DFT results

intermetallic MnAgZn6 in P4/mmm was studied in r²SCAN, where its average volume per atom equals 14.4 Å3/atom.